Compound; Symmetry; Case; Method; Theoretical smallest direct gap [eV]; expt.
wurtzite GaN; P63mc; +1.2% uniaxial strain along [1-100]; WC; 1.836; unstrained GaN (P63mc): band gap 3.5 eV (bulk)
α-Zn2V2O7; C2/c; -; HSE06 hybrid DFT; 4.151; -